Calculated properties

* V2Bi5O12 in C2/m, no spin: r²SCAN computed VBM–CBM gap 0.00 eV
* Au2ZnIn3 in Pn-3m, No. 224, on the lattice of Au2Al3Zn: optPBE-vdW computed VBM–CBM gap 0.00 eV
* Cd3Sn2SeTe4 in Imm2, No. 44, on the lattice of Pb3Sn2SeTe4: r²SCAN computed VBM–CBM gap 0.00 eV
* Mo2SnSe6 in Cm, -0.8% biaxial strain in the (001) plane: rev-vdW-DF2 computed VBM–CBM gap 0.00 eV
* Ga2PAs in P3m1, on the lattice of In2PAs: HSEsol computed VBM–CBM gap 0.00 eV [measured: unstrained GaP0.5As0.5 (alloy, F-43m): band gap 2.05 eV]
* half-Heusler YNiBi in F-43m, No. 216, -1% biaxial strain in the (001) plane: HSEsol computed VBM–CBM gap 0.28 eV
* WSn2S4Se2 in C2/m, No. 12: r2SCAN+rVV10 computed VBM–CBM gap 0.00 eV
* CaAg2S4 in I41/a, No. 88: HSE06 computed VBM–CBM gap 0.34 eV